{"compound": "Dy1 Pb1 Pd1", "space_group": "P-62m, no. 189", "system": "H_i defect", "method": "r2SCAN meta-GGA", "remark": "4f moments left out", "binding energy of a single interstitial H atom [eV]": 0.57, "relaxation volume of one H interstitial [Å^3]": 1.9, "difference in total cell magnetic moment (with minus without one interstitial H atom) [μ_B]": 0.00}
{"compound": "B1 Ba1 Pd4", "space_group": "Pnma, no. 62", "system": "H_i defect", "method": "MS2", "remark": "in a cell of 24 atoms", "binding energy of a single interstitial H atom [eV]": 0.04, "relaxation volume of one H interstitial [Å^3]": 4.6}
{"compound": "Al4 Ba1 Mg8", "space_group": "I4/mmm, no. 139", "system": "H_i defect", "method": "r2SCAN meta-GGA", "binding energy of a single interstitial H atom [eV]": 0.28, "relaxation volume of one H interstitial [Å^3]": -0.9, "difference in total cell magnetic moment (with minus without one interstitial H atom) [μ_B]": 0.00}
{"compound": "C2 Hf1 Ta2", "space_group": "Immm, no. 71", "system": "H_i defect", "method": "r2SCAN meta-GGA", "binding energy of a single interstitial H atom [eV]": 0.30, "relaxation volume of one H interstitial [Å^3]": 0.1, "difference in total cell magnetic moment (with minus without one interstitial H atom) [μ_B]": 0.00}